Computed values

1. wurtzite AlN [P63mc], Ca on Al's site next to Ti on Al's site, charge +1, spin 1/2, about C1 symmetry, nucleus: N with 4 Al at 1.85 to 1.90 Å, 2.79 Å from the atom with the most spin: DD-PBE0 on HSE06 geometries isotropic hyperfine parameter A_iso of ¹⁴N 3.27 MHz, ¹⁴N anisotropic hyperfine constant b (A∥ = a + 2b) 3.06 MHz, ¹⁴N quadrupole coupling constant e²qQ/h 0.09 MHz, spin density integrated over the atom's Voronoi cell 0.052 electrons
2. wurtzite GaN [P63mc], Pt on Ga's site, charge +2, spin 1/2, about Cs symmetry, nucleus: N with 1 Pt at 1.96 Å and 3 Ga at 2.01 to 2.03 Å, 1.96 Å from the atom with the most spin: PBEsol on HSE06 geometries isotropic hyperfine parameter A_iso of ¹⁴N 1.63 MHz, ¹⁴N anisotropic hyperfine constant b (A∥ = a + 2b) 3.58 MHz, ¹⁴N quadrupole coupling constant e²qQ/h 3.53 MHz, spin density integrated over the atom's Voronoi cell 0.071 electrons